perfect crystal of fcc Cu, pulled normal to (111) at 0 K with the lateral lattice held and no shear, in its smallest cell, which allows no slip; DFT-PBEsol (remark: not checked against measurements); ideal tensile strength (the highest normal stress): 25.9 GPa
aluminum nitride (AlN) (P63mc, No. 186), ordered substitutional alloy with Zn occupying 1/8 of the Al sites, wurtzite structure, neutral Al7ZnN8 cell of symmetry P3m1, in tension along [0001], other stresses relaxed; DFT-r2SCAN (remark: not checked against measurements; earlier instabilities weren't tested); ideal tensile strength (first peak of the true stress): 40.6 GPa; engineering tensile strain at the peak stress: 15 %; change in the ideal tensile strength from the pure host's: -5.0 %